Simulation summary

r2SCAN meta-GGA gives a free-standing 1.14 nm thick (112) film of Al3Ti in I4/mmm (D022 structure, 5 atomic layers, 300 K, current along [1-10]) (remark: not checked against measurements; magnetic here, unlike the bulk, perhaps spuriously; functionals differ widely on its moments) a ballistic conductance per unit width G/W of 4.72 G₀/nm, a specific ballistic conductance Gb/A of 0.320 ×10¹⁵ S/m², a ballistic conductance per unit area normalised by its bulk value of 0.648, a conductivity ratio σ/σ_bulk assuming equal, constant relaxation times of 0.365 and a G↑/(G↑ + G↓) in the ballistic limit (↑ = majority spin) of 45 %.

TASK on r2SCAN geometries gives As-doped 3C-SiC (F-43m) with 3.12% of the Si sites substituted (1.5×10²¹ cm⁻³) (periodic dopants in the neutral charge state, lattice vectors of the r2SCAN-relaxed undoped host, spin-orbit effects omitted) (remark: the same calculation in HSE06 missed its lab check) a theoretical ΔEg (undoped host, same electron density, jellium background) of -0.045 eV, a m*_opt (undoped host + jellium, same electron concentration) of 0.346 m_e and an unscreened ωp of the jellium-compensated pristine host at equal electron concentration of 2.45 eV.

HSE06 hybrid DFT gives N on C's site in 3C-SiC in F-43m (in its lowest form at each charge) (remark: not checked against measurements) a formation energy change ΔE_form at the VBM for defect charge +1 and a -1.5% hydrostatic change in cell volume of -62 meV, a formation energy change ΔE_form at the VBM for defect charge +1 and a +1.5% hydrostatic change in cell volume of 60 meV, a ΔE_form (-2% biaxial strain, (001) plane, q = +1, EF at VBM) of -28 meV, a ΔE_form (+2% biaxial strain, (001) plane, q = +1, EF at VBM) of 253 meV, a formation energy relative to the unstrained crystal at -1% strain under [110] uniaxial stress, charge +1, Fermi energy at the valence band edge of 40 meV and a formation energy relative to the unstrained crystal at +1% strain under [110] uniaxial stress, charge +1, Fermi energy at the valence band edge of 68 meV.

HSE06 hybrid DFT gives a nitrogen interstitial defect in low quartz (silicon(IV) oxide) (total magnetization (μB): 1 for q = -2, 0 for q = -3, metastable minimum for q = -2) (remark: one charge is never the lowest (negative U); an unsure charge correction) a ΔQ in the one-dimensional configuration coordinate diagram (-2/-3) of 8.56 amu^½ Å and a peak atomic displacement for the -2/-3 charge-state pair of 0.71 Å.

LAK gives rhombohedral Mg₂Ni₃P in R3̄m (remark: not checked against measurements) an a-axis ρ₀λ figure of merit in the constant-mean-free-path approximation of 17.8 ×10⁻¹⁶ Ω m², a resistivity–mean free path product for transport along c, constant-λ approximation of 6.00 ×10⁻¹⁶ Ω m² and a directionally averaged resistivity–mean free path product, constant-λ approximation of 10.7 ×10⁻¹⁶ Ω m².

HSE06 hybrid DFT gives S-for-Se substitution in a freestanding monolayer of InSe (remark: not checked against measurements) a formation energy when neutral (from α-S and solid Se) of 0.00 eV.

r2SCAN meta-GGA gives La replacing Ta in the TaN(001) / a-Al₂O₃ / TaN(001) stack with 4.8 O atoms per nm² in excess (0.8 Å from the outermost electrode layer at interface 1, site with 5 N + 1 O nearest neighbours, areal density 8.0×10¹³ cm⁻²) (remark: one site in one model) a shortest interatomic distance from the La atom to a bonded neighbor, O of 2.36 Å and a Bader charge of the La atom of 2.01 e.

scalar-relativistic PBE0 predicts that the isolated neutral Cu–Cs diatomic system (lowest state found, E(AB) − E(A) − E(B)) (remark: not checked against measurements) has an interaction energy at a separation of 0.8 Å of 443.0 eV, an interaction energy at a separation of 0.9 Å of 266.6 eV, an interaction energy at a separation of 1 Å of 163.0 eV, an interaction energy at a separation of 1.1 Å of 102.1 eV, an interaction energy at a separation of 1.2 Å of 65.38 eV and an interaction energy at a separation of 1.3 Å of 42.47 eV.

ωB97X-D3(BJ) predicts that gaseous Ru(CO)3(tBu-dad)⁺ (doublet, cation of: tricarbonyl(1,4-di-tert-butyl-1,4-diazabutadiene)ruthenium) has a Hirshfeld charge on Ru of 0.34 e, a lowest sum of C and O Hirshfeld charges within one carbonyl ligand of 0.03 e, a most positive stockholder (Hirshfeld) charge on a single carbon monoxide ligand of 0.05 e, a Hirshfeld charge on the 1,4-di-tert-butyl-1,4-diazabutadiene ligand of 0.55 e, a Hirshfeld atomic spin population of ruthenium of 0.59 and a lowest Hirshfeld ligand spin population ρs(CO) of 0.06.

r2SCAN+rVV10 predicts that a full inhibitor layer of butyl(dimethylamino)dimethylsilane (bound by SiMe2(nBu)(NMe2) → SiC8H20N* + ½ H2) on bare ruthenium(0001) (grafting density 1.9 molecules/nm², 1.57 nm² simulation cell) (remark: this method missed its lab check on layers' densities and losses) has an average reaction energy per molecule of -1.54 eV and a reaction energy for reinstating the most weakly bound molecule in the layer of -1.21 eV.

RPBE//r2SCAN+rVV10 gives the reaction BH* → B* + H* (decomposition of an adsorbed fragment; the group's H moves to a surface Si atom that is two bonds from its site) bridging the two atoms of one dimer (Si and Si) on otherwise clean Si₀.₅Ge₀.₅(001)-2×1 with its in-plane lattice constant fixed to that of Si (strain −2.0%) (2.36 nm² simulation cell) (remark: r2SCAN+rVV10 missed its lab check on barriers; one random arrangement of the alloy) an energy barrier of 1.62 eV and an activation energy of the reverse reaction of 0.96 eV.

HSE06 hybrid DFT predicts that O vacancy with added N near the amorphous Al₂O₃/amorphous In₃GaZn₂O₈ interface (0.4 angstroms inside the Al₂O₃ (amorphous) from interface 1) (remark: one site in one model; this method missed its lab check) has an isotropic N-14 hyperfine coupling constant of the atom with the largest spin density, charge state +2 of 30.4 MHz.